First-principles data

| formula | method | remark | transition-state Rh–C bond length for the bond being broken [Å] | imaginary frequency of the transition state (magnitude, rigid slab) [cm⁻¹] | q_ads(TS), net Bader charge [e] | ΔZPE‡ (forward) [eV] |
|---|---|---|---|---|---|---|
| reaction Rh(CH2CHCCH2)(Cp)* → Rh(Cp)* + CH2CHCCH2* on Rh(211) | rev-vdW-DF2 | - | 2.59 | 31 | -0.39 | -0.01 |
| the reaction RhCp(CO)* → Rh(Cp)* + CO* on Al/Rh-terminated RhAl(110) | rev-vdW-DF2 | - | 2.92 | 143 | -1.07 | -0.03 |
| reaction RhCp(CO)* → Rh(CO)* + (Cp)* on Si-terminated MnP-type RhSi(011) (axes b < a < c) | rev-vdW-DF2 | a much lower path may exist; DFT didn't follow the whole path | 2.11 | 188 | -1.24 | -0.08 |